Computed values

| Compound | Space group | System | Theory | Remark | Result |
|---|---|---|---|---|---|
| La2Te2HF | P-6m2 | - | r²SCAN | - | modulus of rigidity (Hill average) 41.97 GPa; modulus of elasticity (Hill average) 104.4 GPa; stiffness matrix element C11 126.5 GPa; stiffness matrix element C12 48.33 GPa; stiffness matrix element C13 37.58 GPa |
| Pd3Zn2In | P4/mmm | - | PET-MAD-S 1.6 (machine-learned potential) | - | modulus of rigidity (Hill average) 36.56 GPa; modulus of elasticity (Hill average) 99.93 GPa; stiffness matrix element C11 143.3 GPa; stiffness matrix element C12 118.4 GPa; stiffness matrix element C13 113.1 GPa; stiffness matrix element C33 149.2 GPa |
| BaRu2SbP | I4mm | on the lattice of BaRu2AsP | PET-OMAD-S (machine-learned potential) | - | modulus of rigidity (Hill average) 44.55 GPa; modulus of elasticity (Hill average) 116.8 GPa; stiffness matrix element C11 185.6 GPa; stiffness matrix element C12 96.38 GPa; stiffness matrix element C13 90.04 GPa; stiffness matrix element C33 93.34 GPa |
| Al4SiC4 | P63mc | - | GGA-PBEsol | - | modulus of rigidity (Hill average) 124.6 GPa; modulus of elasticity (Hill average) 301.9 GPa; stiffness matrix element C11 362.5 GPa; stiffness matrix element C12 122.5 GPa; stiffness matrix element C13 53.89 GPa |
| In3N6Sc2Y | #156 | - | N12 | - | modulus of rigidity (Hill average) 103.7 GPa; modulus of elasticity (Hill average) 262.3 GPa; stiffness matrix element C11 352.6 GPa; stiffness matrix element C12 113.7 GPa; stiffness matrix element C13 98.83 GPa |
| C6H11NSe5 | #1 | - | r²SCAN+D3(BJ) | - | modulus of rigidity (Hill average) 6.43 GPa; modulus of elasticity (Hill average) 16.39 GPa; Poisson's ratio (Voigt–Reuss–Hill average) 0.275 |
| Sc6GaAl | P-6m2 | - | MACE-MPA-0 (machine-learned potential) | - | modulus of rigidity (Hill average) 45.45 GPa; modulus of elasticity (Hill average) 108.4 GPa; stiffness matrix element C11 118.2 GPa; stiffness matrix element C12 33.42 GPa; stiffness matrix element C13 30.48 GPa; stiffness matrix element C33 105.2 GPa |
| Br2Cs2F4Hf | #12 | - | GGA-PBEsol | - | modulus of rigidity (Hill average) 5.17 GPa; modulus of elasticity (Hill average) 13.67 GPa; Poisson's ratio (Voigt–Reuss–Hill average) 0.322; transverse acoustic velocity vT in polycrystalline form 1.064 km/s; Debye temperature ΘD from the average sound velocity 117.6 K |
| WNb2Ge2Si4 | C2/m | - | PET-MAD-S 1.6 (machine-learned potential) | - | modulus of rigidity (Hill average) 144.4 GPa; modulus of elasticity (Hill average) 333.1 GPa; Poisson's ratio (Voigt–Reuss–Hill average) 0.153; aggregate compressional wave velocity VP 6.688 km/s; transverse acoustic velocity vT in polycrystalline form 4.280 km/s; Debye temperature ΘD from the average sound velocity 571.8 K |
| Au6Fe2Li | #12 | - | MACE-MPA-0 (machine-learned potential) | - | modulus of rigidity (Hill average) 27.13 GPa; modulus of elasticity (Hill average) 75.64 GPa; Poisson's ratio (Voigt–Reuss–Hill average) 0.394; aggregate compressional wave velocity VP 3.251 km/s; transverse acoustic velocity vT in polycrystalline form 1.359 km/s; Debye temperature ΘD from the average sound velocity 180.4 K |
| I6K2ScTl | #146 | - | PET-MAD-S 1.6+D3(BJ) (machine-learned potential) | - | modulus of rigidity (Hill average) 4.67 GPa; modulus of elasticity (Hill average) 12.41 GPa; stiffness matrix element C11 20.08 GPa; stiffness matrix element C12 11.75 GPa; stiffness matrix element C13 9.20 GPa; stiffness matrix element C33 13.06 GPa |
| NbO3Rb | #160 | on the lattice of KNbO3 | r²SCAN | - | modulus of rigidity (Hill average) 54.04 GPa; modulus of elasticity (Hill average) 144.5 GPa; stiffness matrix element C11 273.4 GPa; stiffness matrix element C12 103.7 GPa; stiffness matrix element C13 75.13 GPa |
| CoCu4Ti3 | #99 | - | MACE-MPA-0 (machine-learned potential) | - | modulus of rigidity (Hill average) 35.21 GPa; modulus of elasticity (Hill average) 96.76 GPa; stiffness matrix element C11 138.7 GPa; stiffness matrix element C12 118.9 GPa; stiffness matrix element C13 117.3 GPa; stiffness matrix element C33 178.7 GPa |
| Mo8Co | I4/mmm | - | PET-OMat-S (machine-learned potential) | - | modulus of rigidity (Hill average) 80.24 GPa; modulus of elasticity (Hill average) 215.7 GPa; stiffness matrix element C11 338.4 GPa; stiffness matrix element C12 168.5 GPa; stiffness matrix element C13 173.1 GPa; stiffness matrix element C33 373.7 GPa |
| Al6As3GaP4 | #160 | - | PET-MAD-S 1.6 (machine-learned potential) | - | modulus of rigidity (Hill average) 44.02 GPa; modulus of elasticity (Hill average) 110.2 GPa; stiffness matrix element C11 141.5 GPa; stiffness matrix element C12 44.96 GPa; stiffness matrix element C13 35.32 GPa; stiffness matrix element C33 152.3 GPa |
| Cu8Mn2Pt | #12 | - | PET-OMat-S (machine-learned potential) | not the ground state | modulus of rigidity (Hill average) 48.73 GPa; modulus of elasticity (Hill average) 130.5 GPa; Poisson's ratio (Voigt–Reuss–Hill average) 0.339; aggregate compressional wave velocity VP 4.536 km/s; transverse acoustic velocity vT in polycrystalline form 2.241 km/s; Debye temperature ΘD from the average sound velocity 321.4 K |
| Ag2HgS4Sn | #40 | - | SevenNet-l3i5 (machine-learned potential) | - | modulus of rigidity (Hill average) 13.31 GPa; modulus of elasticity (Hill average) 36.64 GPa; Poisson's ratio (Voigt–Reuss–Hill average) 0.376; aggregate compressional wave velocity VP 3.530 km/s; transverse acoustic velocity vT in polycrystalline form 1.574 km/s; Debye temperature ΘD from the average sound velocity 179.4 K |
| NiAg2CuIn2 | P3m1 | - | MACE-MPA-0 (machine-learned potential) | - | modulus of rigidity (Hill average) 16.27 GPa; modulus of elasticity (Hill average) 46.19 GPa; stiffness matrix element C11 138.3 GPa; stiffness matrix element C12 86.13 GPa; stiffness matrix element C13 64.46 GPa; stiffness matrix element C33 152.8 GPa |
| Al9Cu4Pt2 | #164 | - | SevenNet-0 (machine-learned potential) | - | modulus of rigidity (Hill average) 23.88 GPa; modulus of elasticity (Hill average) 67.09 GPa; stiffness matrix element C11 152.2 GPa; stiffness matrix element C12 104.0 GPa; stiffness matrix element C13 90.47 GPa; stiffness matrix element C33 187.2 GPa |
| Pt4SSe9Ti | #156 | - | r²SCAN+rVV10 | - | modulus of rigidity (Hill average) 26.69 GPa; modulus of elasticity (Hill average) 66.23 GPa; stiffness matrix element C11 158.3 GPa; stiffness matrix element C12 51.09 GPa; stiffness matrix element C13 25.60 GPa; stiffness matrix element C33 24.57 GPa |
| CoMoTa | #107 | - | HSE06 | doubtful | modulus of rigidity (Hill average) 84.16 GPa; modulus of elasticity (Hill average) 223.2 GPa; Poisson's ratio (Voigt–Reuss–Hill average) 0.326 |
| CoCl3 | C2/m | - | r²SCAN+rVV10 | - | modulus of rigidity (Hill average) 18.55 GPa; modulus of elasticity (Hill average) 46.44 GPa; Poisson's ratio (Voigt–Reuss–Hill average) 0.252 |
| Al4CoCu2 | #12 | - | MACE-MPA-0 (machine-learned potential) | - | modulus of rigidity (Hill average) 37.80 GPa; modulus of elasticity (Hill average) 102.3 GPa; Poisson's ratio (Voigt–Reuss–Hill average) 0.353; aggregate compressional wave velocity VP 5.664 km/s; transverse acoustic velocity vT in polycrystalline form 2.701 km/s; Debye temperature ΘD from the average sound velocity 380.2 K |
| BaIrO6Sn | #149 | - | SevenNet-l3i5 (machine-learned potential) | - | modulus of rigidity (Hill average) 31.91 GPa; modulus of elasticity (Hill average) 84.32 GPa; stiffness matrix element C11 159.0 GPa; stiffness matrix element C12 88.87 GPa; stiffness matrix element C13 47.64 GPa; stiffness matrix element C33 82.69 GPa |
| ordered Zn0.75Hg0.25S0.25Se0.75 | #6 | - | PET-OMAD-S (machine-learned potential) | - | modulus of rigidity (Hill average) 23.93 GPa; modulus of elasticity (Hill average) 63.48 GPa; Poisson's ratio (Voigt–Reuss–Hill average) 0.327; aggregate compressional wave velocity VP 3.931 km/s; transverse acoustic velocity vT in polycrystalline form 1.995 km/s; Debye temperature ΘD from the average sound velocity 234.2 K |
| CrIr4Ta8V3 | #221 | - | PET-OMat-S (machine-learned potential) | - | modulus of rigidity (Hill average) 89.26 GPa; modulus of elasticity (Hill average) 238.3 GPa; stiffness matrix element C11 374.1 GPa; stiffness matrix element C12 173.7 GPa; stiffness matrix element C44 82.59 GPa; Poisson's ratio (Voigt–Reuss–Hill average) 0.335 |
| ordered Cs2.5K0.5Bi | #187 | - | SevenNet-0 (machine-learned potential) | - | modulus of rigidity (Hill average) 4.68 GPa; modulus of elasticity (Hill average) 12.24 GPa; stiffness matrix element C11 19.19 GPa; stiffness matrix element C12 9.54 GPa; stiffness matrix element C13 5.69 GPa; stiffness matrix element C33 16.03 GPa |
| ordered Mg0.2Hg0.4Zn0.4Te | #160 | R3m order with 36% unlike pairs | PET-OMat-S (machine-learned potential) | - | modulus of rigidity (Hill average) 15.05 GPa; modulus of elasticity (Hill average) 39.67 GPa; stiffness matrix element C11 59.53 GPa; stiffness matrix element C12 26.07 GPa; stiffness matrix element C13 22.45 GPa; stiffness matrix element C33 66.05 GPa |
| NiRu5W2 | #38 | - | PET-OMat-S (machine-learned potential) | - | modulus of rigidity (Hill average) 141.3 GPa; modulus of elasticity (Hill average) 363.3 GPa; Poisson's ratio (Voigt–Reuss–Hill average) 0.285; aggregate compressional wave velocity VP 5.819 km/s; transverse acoustic velocity vT in polycrystalline form 3.189 km/s; Debye temperature ΘD from the average sound velocity 440.1 K |
| In5GaSe8 | I-4 | - | MACE-MPA-0 (machine-learned potential) | - | modulus of rigidity (Hill average) 10.11 GPa; modulus of elasticity (Hill average) 27.57 GPa; stiffness matrix element C11 49.61 GPa; stiffness matrix element C12 29.99 GPa; stiffness matrix element C13 28.87 GPa; stiffness matrix element C33 35.39 GPa |
| C26H8Br2F14N2O4 | #2 | - | rVV10 | - | modulus of rigidity (Hill average) 4.10 GPa; modulus of elasticity (Hill average) 11.24 GPa; Poisson's ratio (Voigt–Reuss–Hill average) 0.370 |
| Al2Mn3Si | #65 | - | PET-OMat-S (machine-learned potential) | - | modulus of rigidity (Hill average) 76.66 GPa; modulus of elasticity (Hill average) 193.2 GPa; Poisson's ratio (Voigt–Reuss–Hill average) 0.260; aggregate compressional wave velocity VP 6.613 km/s; transverse acoustic velocity vT in polycrystalline form 3.765 km/s; Debye temperature ΘD from the average sound velocity 535.0 K |